{"formula": "SnSSe", "sg": "P3m1, trigonal", "case": "2D form, thickness of 3 layers", "xc": "LDA", "electron effective mass [m_0]": 0.36}
{"formula": "Mg2Cd2SeS3", "sg": "Cm, monoclinic", "xc": "PBEsol", "electron effective mass [m_0]": 0.17}
{"formula": "InGaSe2", "sg": "P-3m1", "case": "sheet, 3 layers", "xc": "PBEsol+D3(BJ)", "electron effective mass [m_0]": 0.13}
{"formula": "HfSSe", "sg": "P2_1/m, monoclinic", "case": "2D form, thickness of 3 layers", "xc": "PBE+rVV10L", "remark": "doubtful: the result may have an error that comes from the set-up or the analysis", "electron effective mass [m_0]": 0.40}
{"formula": "CaMgGe4O10", "sg": "P1, triclinic", "xc": "r²SCAN", "electron effective mass [m_0]": 0.35}
{"formula": "Cd2Zn3S3Se2", "sg": "R3m, rhombohedral", "xc": "LDA", "electron effective mass [m_0]": 0.11}
{"formula": "molybdic oxide-II", "sg": "P2_1/m, monoclinic", "case": "2D form, thickness of 3 layers", "xc": "r2SCAN+rVV10", "electron effective mass [m_0]": 0.68}
{"formula": "Cu2InGaO4", "sg": "P-3m1, trigonal", "xc": "LDA", "electron effective mass [m_0]": 0.45}
{"formula": "KNaGa2Te4", "sg": "I422, tetragonal", "xc": "rev-vdW-DF2", "electron effective mass [m_0]": 0.22}
{"formula": "In3AlB2P3Sb3", "sg": "P31m, trigonal", "xc": "PBE", "electron effective mass [m_0]": 0.18}
{"formula": "NaLi2C3", "sg": "Imm2", "xc": "PBEsol", "electron effective mass [m_0]": 0.83}
{"formula": "SrCaC2O6", "sg": "Pmc2_1, orthorhombic", "xc": "PBE", "electron effective mass [m_0]": 1.11}
{"formula": "Sc2AsPO8", "sg": "I-4m2, tetragonal", "xc": "mBJ", "electron effective mass [m_0]": 0.87}
{"formula": "Sc2GaAl3N6", "sg": "C2/m, monoclinic", "xc": "PBE", "remark": "doubtful", "electron effective mass [m_0]": 0.48}
{"formula": "Y3In3GaAlN8", "sg": "C222, orthorhombic", "xc": "PBEsol", "electron effective mass [m_0]": 0.17}
{"formula": "CdZn3O4", "sg": "Pm, monoclinic", "xc": "PBEsol", "remark": "doubtful: the gap is so narrow that the bands may be inverted", "electron effective mass [m_0]": 0.07}
{"formula": "Rb2SBr3I3", "sg": "R3m, rhombohedral", "xc": "PBEsol", "remark": "doubtful", "electron effective mass [m_0]": 0.25}
{"formula": "Cd4ZnS3Se2", "sg": "Cm, monoclinic", "xc": "r²SCAN", "electron effective mass [m_0]": 0.13}
{"formula": "InGaAlAs3", "sg": "Cm, monoclinic", "xc": "PBEsol", "remark": "doubtful: the gap is so narrow that the bands may be inverted", "electron effective mass [m_0]": 0.02}
{"formula": "ZnSiN2 (zinc silicon nitride)", "sg": "P3m1, trigonal", "xc": "PBEsol+U", "electron effective mass [m_0]": 0.24}
{"formula": "Cs2SnBrClI4", "sg": "I4mm, tetragonal", "xc": "PBEsol", "remark": "doubtful: the gap is so narrow that the bands may be inverted", "electron effective mass [m_0]": 0.25}
{"formula": "Sn3Ge5S4Se4", "sg": "Pm", "case": "sheet, 2 layers", "xc": "LDA", "electron effective mass [m_0]": 0.33}
{"formula": "ZrSnS4", "sg": "P2/m, monoclinic", "case": "2D form, 1-layer", "xc": "PBE+D3(BJ)", "remark": "doubtful: the gap is so narrow that the bands may be inverted", "electron effective mass [m_0]": 0.36}
{"formula": "hexagonal yttrium(III) oxide", "sg": "P-3m1, trigonal", "xc": "PBEsol", "electron effective mass [m_0]": 0.78}
{"formula": "ilmenite lithium metaniobate", "xc": "PBEsol", "remark": "doubtful", "electron effective mass [m_0]": 2.10}
{"formula": "CdCl2 (cadmium dichloride)", "sg": "R-3m, rhombohedral", "case": "2D form, 1-layer", "xc": "rev-vdW-DF2", "electron effective mass [m_0]": 0.46}
{"formula": "NaAgCo2O4", "sg": "P-1", "xc": "PBEsol", "remark": "doubtful: it relaxed to a cell whose proportions differ from the given one's by over 8%", "electron effective mass [m_0]": 0.69}
{"formula": "Pb4SnSeTe4", "sg": "R3m, rhombohedral", "xc": "PBEsol", "remark": "doubtful", "electron effective mass [m_0]": 0.12}
{"formula": "WS2 (tungsten(IV) sulfide)", "sg": "P6_3/mmc, hexagonal", "case": "2D form, 1-layer", "xc": "rev-vdW-DF2", "electron effective mass [m_0]": 0.31}
{"formula": "Cd3Br2Cl4", "sg": "P-1, triclinic", "xc": "LDA", "electron effective mass [m_0]": 0.29}
{"formula": "SnGeSi14", "sg": "Cm", "xc": "PBE", "remark": "doubtful", "electron effective mass [m_0]": 0.26}
{"formula": "Li2TaNbO6", "sg": "R3, rhombohedral", "xc": "PBEsol", "remark": "doubtful", "electron effective mass [m_0]": 3.42}